First-principles data

compound	symmetry	theory	bulk modulus B0 [GPa]
orthorhombic Hf₂CuYN₄	Cmcm, No. 63	PET-OMAD-S (machine-learned potential)	212
hexagonal GaNiTa	P6̄m2, No. 187	PET-OMat-S (machine-learned potential)	176
rhombohedral Sn₅SiN₈	R3̄m, No. 166	DFT (PBEsol)	189
orthorhombic PdRhSc₂	Immm, No. 71	DFT (r2SCAN)	135
BaCu2GaS4	I-42m	PET-OMAD-S (machine-learned potential)	64
orthorhombic Ir₃Ru₃ZrHf₂Sc₃	Imm2, No. 44	PET-OMat-S (machine-learned potential)	177
Cs2PdH4	I4/mmm	DFT (r2SCAN)	12
monoclinic Pt₈WMo₃	C2/m, No. 12	EAM (force field)	207
tetragonal InMg₂NaSe₄	I4̄2m, No. 121	DFT (PBEsol)	39
orthorhombic Bi₃Sr₂	Immm, No. 71	DFT (r2SCAN)	38
tetragonal Mo₄W₂Ta	I4mm, No. 107	PET-MAD-S 1.6 (machine-learned potential)	193
monoclinic HgCdZnS₃	Cc, No. 9	PET-OMat-S (machine-learned potential)	57